DFT results

compound, system, theory, remark, result
Si(100)-(2×1):H with H–Si–Si–H dimers, "C atom (in C6H18N3V; bonded to 3 H and N; one of 6 alike) of the adsorbed product of the step Si-H* + V(NMe2)4 → Si-V(NMe2)3* + HNMe2, at a coverage of 0.85/nm²", HSE06 ΔSCF on r2SCAN+rVV10 geometries, not checked against measurements; the product may have lower forms, C 1s BE shift from C with 4 bonded H neighbors in CH₄ vapor -0.24 eV
polar Pca2₁ phase of HfO₂ with 3.12 cat.% Sr and 6.25 cat.% Ta, "stress-free, one Hf₂₉Ta₂SrO₆₄ SQS, homogeneous ferroelectric reversal along the tetragonal-mediated path", DFT (PBEsol), not checked against measurements, barrier height for polarization switching 66.6 meV per formula unit; total energy change on polarization reversal with the dopant configuration frozen -5.4 meV per formula unit; Ps along c (ΔP/2) 54.1 μC/cm²